Computed values

We ran r2SCAN on neutral antisite Sc on the Ga sublattice (Sc_{Ga}) in Sc3RhGa2 in P4/mmm (24 atoms per supercell, pure elements as reference) and found that its E_f is 2.0 eV.
When a neutral Mg vacancy (V_{Mg}) in CsMg2Zn2As3 in Pmmm (32 atoms per supercell, pure elements as reference) is calculated with PBEsol, the E_f is 2.7 eV.
We ran PET-MAD-S 1.6 (machine-learned potential) on neutral antisite Cd on the Zn sublattice (Cd_{Zn}) (site 1 of 3) in Cd2HgZn3S6 in Pm (24 atoms per supercell, pure elements as reference) and found that its E_f is 0.5 eV.
When a neutral O vacancy (next to 3 Sc and 1 Y) in Y4Sc2O9 in C2/m (30-atom cell, from the pure elements) is calculated with LDA (remark: doubtful: it includes the strain energy of another functional's geometry), the E_f is 6.9 eV.
When a neutral Y vacancy (V_{Y}) in Mg2YSnN in P4/mmm (30 atoms per supercell, pure elements as reference) is calculated with HSE06 (remark: doubtful: it includes the strain energy of another functional's geometry), the E_f is 5.0 eV.
We ran HSE06 on a neutral C vacancy in Nb3CN2 in P-6m2 (48-atom cell, from the pure elements) (remark: doubtful: it includes the strain energy of another functional's geometry) and found that its E_f is 1.8 eV.
When neutral antisite Se on the Te sublattice (Se_{Te}) in Sc2TeSe in P-6m2 (48 atoms per supercell, pure elements as reference) is calculated with PET-OMAD-S (machine-learned potential), the E_f is -0.8 eV.
When a neutral Ge vacancy (V_{Ge}) (site 2 of 7) in Sn2Ge7C3 in Cm (48 atoms per supercell, pure elements as reference) is calculated with r2SCAN+SOC (remark: doubtful: it includes the strain energy of another functional's geometry), the E_f is 2.2 eV.
We ran PBEsol on a neutral vanadium vacancy (Vac_{V}) in SrHfV2O8 in P-1 (36 atoms per supercell, pure elements as reference) and found that its E_f is 11.4 eV.
We ran SCAN+rVV10 on a neutral Zn vacancy (V_{Zn}) (site 2 of 2) in Mg3CdZn2S6 in R3m (48 atoms per supercell, pure elements as reference) (remark: doubtful: it includes the strain energy of another functional's geometry) and found that its E_f is 4.4 eV.
We ran PET-OMAD-S (machine-learned potential) on neutral N in an interstitial position (N_{i}) in BaPd2Bi3 in R-3m (24 atoms per supercell, pure elements as reference) and found that its E_f is 2.7 eV.
We ran HSE06 on neutral antisite Nb on the Ta sublattice (Nb_{Ta}) in TaNbW6 in Cmmm (32 atoms per supercell, pure elements as reference) (remark: doubtful: it includes the strain energy of another functional's geometry) and found that its E_f is 0.1 eV.
When neutral antisite Al on the Ge sublattice (Al_{Ge}) in LaAlGe (lanthanum aluminum germanide) in P6_3/mmc (48 atoms per supercell, pure elements as reference) is calculated with PBEsol, the E_f is 0.7 eV.
We ran vdW-DF2 on a neutral O interstitial in SnGeSe2 in P21/c (32-atom cell, from the pure elements) (remark: doubtful: it includes the strain energy of another functional's geometry) and found that its E_f is 0.2 eV.
We ran HSE06 on a neutral Zn vacancy (V_{Zn}) (site 1 of 3) in MgZn6O7 in Imm2 (28 atoms per supercell, pure elements as reference) (remark: doubtful: it includes the strain energy of another functional's geometry) and found that its E_f is 7.0 eV.
When a neutral N vacancy (V_{N}) (site 1 of 7) in Y2Sc4InN7 in Imm2 (28 atoms per supercell, pure elements as reference) is calculated with mBEEF (remark: doubtful: it includes the strain energy of another functional's geometry), the E_f is 2.7 eV.
We ran PBEsol on a neutral As vacancy (site 3 of 5) in Ga2Al6As5Sb3 in Cm (48-atom cell, from the pure elements) (remark: doubtful: it relaxed to a cell whose proportions differ from the given one's by over 8%) and found that its E_f is 3.3 eV.
We ran HSE06+D3(BJ) on a neutral native Te interstitial (Te_{i}) in HfTi4Se8Te2 in P-3m1 (45 atoms per supercell, pure elements as reference) (remark: doubtful: it includes the strain energy of another functional's geometry) and found that its E_f is 1.7 eV.
When a neutral Sb vacancy (V_{Sb}) in Au2Ga2Sb in P6_3/mmc (30 atoms per supercell, pure elements as reference) is calculated with PET-MAD-S 1.6 (machine-learned potential), the E_f is 0.7 eV.
When a neutral P-on-Al antisite (site 2 of 2) in In2AlP3 in Pm (24-atom cell, from the pure elements) is calculated with PBEsol, the E_f is 2.7 eV.
We ran WC on a neutral Hf vacancy (V_{Hf}) (site 2 of 2) in Hf4C2SiGe in P-6m2 (32 atoms per supercell, pure elements as reference) (remark: doubtful: it includes the strain energy of another functional's geometry) and found that its E_f is 4.8 eV.
When a neutral Ti vacancy (V_{Ti}) in BaTi2Nb2O6 in P4/mmm (33 atoms per supercell, pure elements as reference) is calculated with r2SCAN, the E_f is 4.5 eV.
When a neutral Ta vacancy in TaSn3S2Se6 in P3m1 (48-atom cell, from the pure elements) is calculated with HSE06+D3(BJ) (remark: doubtful: it includes the strain energy of another functional's geometry), the E_f is 2.9 eV.
We ran MACE-MPA-0 (machine-learned potential) on a neutral I vacancy (V_{I}) (next to 2 Zn) in CdZnI4 in P-4m2 (24 atoms per supercell, pure elements as reference) (remark: doubtful: it includes the strain energy of another functional's geometry) and found that its E_f is 2.2 eV.